Relaxed structures from a DFT study of the reaction H2O → OH* + H* (dissociative adsorption) on bare Ag(111)

They can include metastable forms and reference structures, such as a clean host or a free molecule. Learned potentials proposed many of the starting structures, and made any amorphous part.

A slab (Ag64H2O), relaxed in r2SCAN+rVV10 with the first 32 atoms held:
67
Lattice="11.5303 0 0 -5.7651 9.9855 0 0 0 22.5" pbc="T T F"
Ag 0 1.664 6
Ag 2.883 1.664 6
Ag 5.765 1.664 6
Ag 8.648 1.664 6
Ag -1.441 4.161 6
Ag 1.441 4.161 6
Ag 4.324 4.161 6
Ag 7.206 4.161 6
Ag -2.883 6.657 6
Ag 0 6.657 6
Ag 2.883 6.657 6
Ag 5.765 6.657 6
Ag -4.324 9.153 6
Ag -1.441 9.153 6
Ag 1.441 9.153 6
Ag 4.324 9.153 6
Ag 1.441 0.832 8.354
Ag 4.324 0.832 8.354
Ag 7.206 0.832 8.354
Ag 10.089 0.832 8.354
Ag 0 3.329 8.354
Ag 2.883 3.329 8.354
Ag 5.765 3.329 8.354
Ag 8.648 3.329 8.354
Ag -1.441 5.825 8.354
Ag 1.441 5.825 8.354
Ag 4.324 5.825 8.354
Ag 7.206 5.825 8.354
Ag -2.883 8.321 8.354
Ag 0 8.321 8.354
Ag 2.883 8.321 8.354
Ag 5.765 8.321 8.354
Ag 2.876 0.005 10.699
Ag 5.755 0.005 10.692
Ag 8.64 0.005 10.695
Ag 11.524 0.004 10.694
Ag 1.435 2.498 10.69
Ag 4.316 2.499 10.692
Ag 7.198 2.501 10.697
Ag 10.081 2.501 10.698
Ag -0.009 4.997 10.691
Ag 2.875 5.004 10.706
Ag 5.758 4.997 10.695
Ag 8.64 4.997 10.698
Ag -1.451 7.496 10.691
Ag 1.439 7.491 10.706
Ag 4.311 7.49 10.711
Ag 7.2 7.494 10.694
Ag -0.008 1.67 13.045
Ag 2.874 1.67 13.046
Ag 5.755 1.669 13.046
Ag 8.638 1.672 13.044
Ag -1.45 4.166 13.047
Ag 1.424 4.154 13.027
Ag 4.32 4.155 13.033
Ag 7.199 4.164 13.045
Ag -2.891 6.663 13.047
Ag -0.023 6.661 13.029
Ag 5.768 6.66 13.038
Ag -4.331 9.159 13.043
Ag -1.45 9.158 13.047
Ag 1.425 9.169 13.033
Ag 4.319 9.17 13.036
Ag 2.879 6.666 13.071
O 2.641 6.519 15.603
H 2.494 5.572 15.72
H 1.77 6.916 15.732

A slab (Ag64H2O), relaxed in r2SCAN+rVV10 with the first 32 atoms held:
67
Lattice="11.5303 0 0 -5.7651 9.9855 0 0 0 22.5" pbc="T T F"
Ag 0 1.664 6
Ag 2.883 1.664 6
Ag 5.765 1.664 6
Ag 8.648 1.664 6
Ag -1.441 4.161 6
Ag 1.441 4.161 6
Ag 4.324 4.161 6
Ag 7.206 4.161 6
Ag -2.883 6.657 6
Ag 0 6.657 6
Ag 2.883 6.657 6
Ag 5.765 6.657 6
Ag -4.324 9.153 6
Ag -1.441 9.153 6
Ag 1.441 9.153 6
Ag 4.324 9.153 6
Ag 1.441 0.832 8.354
Ag 4.324 0.832 8.354
Ag 7.206 0.832 8.354
Ag 10.089 0.832 8.354
Ag 0 3.328 8.354
Ag 2.883 3.328 8.354
Ag 5.765 3.328 8.354
Ag 8.648 3.328 8.354
Ag -1.441 5.825 8.354
Ag 1.441 5.825 8.354
Ag 4.324 5.825 8.354
Ag 7.206 5.825 8.354
Ag -2.883 8.321 8.354
Ag 0 8.321 8.354
Ag 2.883 8.321 8.354
Ag 5.765 8.321 8.354
Ag 2.875 0.003 10.696
Ag 5.757 0.003 10.701
Ag 8.64 0.004 10.703
Ag 11.522 0.002 10.695
Ag 1.434 2.507 10.712
Ag 4.315 2.501 10.7
Ag 7.199 2.501 10.702
Ag 10.079 2.5 10.696
Ag -0.003 4.994 10.709
Ag 2.869 4.994 10.712
Ag 5.758 4.999 10.697
Ag 8.638 4.999 10.695
Ag -1.451 7.494 10.696
Ag 1.434 7.494 10.697
Ag 4.318 7.494 10.696
Ag 7.199 7.493 10.701
Ag -0.018 1.66 13.037
Ag 2.879 1.658 13.042
Ag 5.758 1.667 13.05
Ag -1.463 4.165 13.039
Ag 4.327 4.165 13.042
Ag -0.014 6.673 13.039
Ag 2.876 6.674 13.038
Ag 5.757 6.662 13.048
Ag -4.334 9.158 13.048
Ag 8.637 1.669 13.055
Ag 1.437 4.163 13.07
Ag 7.197 4.167 13.052
Ag -2.891 6.661 13.051
Ag -1.452 9.157 13.051
Ag 1.432 9.159 13.054
Ag 4.314 9.158 13.052
O 1.308 4.228 15.609
H 0.454 3.813 15.779
H 1.166 5.166 15.784

A slab (Ag64H2O), relaxed in r2SCAN+rVV10 with the first 32 atoms held:
67
Lattice="11.5303 0 0 -5.7651 9.9855 0 0 0 22.5" pbc="T T F"
Ag 0 1.664 6
Ag 2.883 1.664 6
Ag 5.765 1.664 6
Ag 8.648 1.664 6
Ag -1.441 4.161 6
Ag 1.441 4.161 6
Ag 4.324 4.161 6
Ag 7.206 4.161 6
Ag -2.883 6.657 6
Ag 0 6.657 6
Ag 2.883 6.657 6
Ag 5.765 6.657 6
Ag -4.324 9.153 6
Ag -1.441 9.153 6
Ag 1.441 9.153 6
Ag 4.324 9.153 6
Ag 1.441 0.832 8.354
Ag 4.324 0.832 8.354
Ag 7.206 0.832 8.354
Ag 10.089 0.832 8.354
Ag 0 3.329 8.354
Ag 2.883 3.329 8.354
Ag 5.765 3.329 8.354
Ag 8.648 3.329 8.354
Ag -1.441 5.825 8.354
Ag 1.441 5.825 8.354
Ag 4.324 5.825 8.354
Ag 7.206 5.825 8.354
Ag -2.883 8.321 8.354
Ag 0 8.321 8.354
Ag 2.883 8.321 8.354
Ag 5.765 8.321 8.354
Ag 0 0.019 10.71
Ag 2.879 -0.001 10.682
Ag 5.756 0 10.684
Ag 8.642 0.002 10.689
Ag -1.435 2.505 10.723
Ag 1.429 2.5 10.719
Ag 4.321 2.525 10.711
Ag 7.2 2.497 10.687
Ag -2.872 4.991 10.708
Ag -0.007 4.986 10.718
Ag 2.866 4.987 10.703
Ag 5.762 4.998 10.675
Ag -1.447 7.494 10.681
Ag 1.462 7.478 10.713
Ag 4.323 7.49 10.677
Ag 7.177 7.477 10.7
Ag 2.907 1.646 13.019
Ag 5.759 1.66 13.038
Ag 8.614 1.651 13.02
Ag 1.524 4.212 13.047
Ag 7.187 4.153 13.019
Ag -2.903 6.686 13.029
Ag -0.009 6.694 13.012
Ag -4.314 9.129 13.032
Ag 4.303 9.15 13.019
Ag -1.445 9.157 13.041
Ag 1.43 9.158 13.037
Ag 0.002 1.544 13.078
Ag 4.348 4.147 13.093
Ag -1.552 4.23 13.074
Ag 2.878 6.691 13.093
Ag 5.774 6.665 13.095
H 4.318 5.826 14.023
O -0.008 3.333 14.465
H -0.002 3.34 15.427

A slab (Ag64H2O), relaxed in r2SCAN+rVV10 with the first 32 atoms held:
67
Lattice="11.5303 0 0 -5.7651 9.9855 0 0 0 22.5" pbc="T T F"
Ag 0 1.664 6
Ag 2.883 1.664 6
Ag 5.765 1.664 6
Ag 8.648 1.664 6
Ag -1.441 4.161 6
Ag 1.441 4.161 6
Ag 4.324 4.161 6
Ag 7.206 4.161 6
Ag -2.883 6.657 6
Ag 0 6.657 6
Ag 2.883 6.657 6
Ag 5.765 6.657 6
Ag -4.324 9.153 6
Ag -1.441 9.153 6
Ag 1.441 9.153 6
Ag 4.324 9.153 6
Ag 1.441 0.832 8.354
Ag 4.324 0.832 8.354
Ag 7.206 0.832 8.354
Ag 10.089 0.832 8.354
Ag 0 3.329 8.354
Ag 2.883 3.329 8.354
Ag 5.765 3.329 8.354
Ag 8.648 3.329 8.354
Ag -1.441 5.825 8.354
Ag 1.441 5.825 8.354
Ag 4.324 5.825 8.354
Ag 7.206 5.825 8.354
Ag -2.883 8.321 8.354
Ag 0 8.321 8.354
Ag 2.883 8.321 8.354
Ag 5.765 8.321 8.354
Ag 2.877 0.002 10.668
Ag 8.643 0.006 10.679
Ag -1.44 2.497 10.69
Ag 1.443 2.514 10.698
Ag 4.314 2.497 10.682
Ag 7.198 2.5 10.694
Ag 0.005 4.998 10.718
Ag 2.868 5.024 10.742
Ag 5.76 4.994 10.688
Ag 8.643 4.999 10.692
Ag -4.329 7.499 10.677
Ag -1.437 7.486 10.708
Ag 1.434 7.483 10.722
Ag 4.304 7.48 10.706
Ag 0.014 9.978 10.713
Ag 5.742 9.97 10.701
Ag -0.015 1.636 13.024
Ag 2.896 1.635 13.029
Ag 5.759 1.676 13.039
Ag 8.64 1.694 13.029
Ag -1.472 4.152 13.02
Ag 4.345 4.151 13.016
Ag 5.8 6.65 13.021
Ag -2.919 6.664 13.039
Ag -4.325 9.155 13.027
Ag -1.462 9.183 13.031
Ag 1.441 4.017 13.061
Ag 7.201 4.162 13.05
Ag -0.122 6.723 13.062
Ag 2.984 6.705 13.148
Ag 1.425 9.201 13.078
Ag 4.35 9.186 13.085
H 2.906 8.487 14.034
O 1.34 5.756 14.464
H 1.305 5.754 15.426

A slab (Ag64H2O), relaxed in r2SCAN+rVV10 with the first 32 atoms held:
67
Lattice="11.5303 0 0 -5.7651 9.9855 0 0 0 22.5" pbc="T T F"
Ag 0 1.664 6
Ag 2.883 1.664 6
Ag 5.765 1.664 6
Ag 8.648 1.664 6
Ag -1.441 4.161 6
Ag 1.441 4.161 6
Ag 4.324 4.161 6
Ag 7.206 4.161 6
Ag -2.883 6.657 6
Ag 0 6.657 6
Ag 2.883 6.657 6
Ag 5.765 6.657 6
Ag -4.324 9.153 6
Ag -1.441 9.153 6
Ag 1.441 9.153 6
Ag 4.324 9.153 6
Ag 1.441 0.832 8.354
Ag 4.324 0.832 8.354
Ag 7.206 0.832 8.354
Ag 10.089 0.832 8.354
Ag 0 3.328 8.354
Ag 2.883 3.328 8.354
Ag 5.765 3.328 8.354
Ag 8.648 3.328 8.354
Ag -1.441 5.825 8.354
Ag 1.441 5.825 8.354
Ag 4.324 5.825 8.354
Ag 7.206 5.825 8.354
Ag -2.883 8.321 8.354
Ag 0 8.321 8.354
Ag 2.883 8.321 8.354
Ag 5.765 8.321 8.354
Ag -0.005 0.023 10.707
Ag 2.875 0.001 10.686
Ag -1.439 2.506 10.717
Ag 1.428 2.507 10.716
Ag 4.321 2.5 10.686
Ag 7.2 2.504 10.689
Ag -2.876 4.988 10.711
Ag -0.002 4.994 10.738
Ag 2.865 5.001 10.725
Ag 5.765 4.999 10.678
Ag -1.435 7.486 10.706
Ag 1.436 7.488 10.67
Ag 4.31 7.485 10.699
Ag 7.198 7.492 10.674
Ag 0.005 9.976 10.713
Ag 2.869 9.974 10.708
Ag 8.614 1.649 13.017
Ag 2.911 1.651 13.018
Ag 5.763 1.662 13.043
Ag 4.356 4.166 13.026
Ag 7.174 4.162 13.042
Ag -2.907 6.683 13.032
Ag 5.761 6.658 13.03
Ag -4.32 9.13 13.035
Ag 4.328 9.143 13.035
Ag -1.468 9.168 13.045
Ag -0.001 1.556 13.073
Ag -1.554 4.226 13.073
Ag 1.553 4.196 13.072
Ag -0.014 6.691 13.069
Ag 2.901 6.681 13.094
Ag 1.429 9.163 13.109
H 1.443 7.467 14.058
O -0.009 3.345 14.473
H -0.001 3.34 15.436
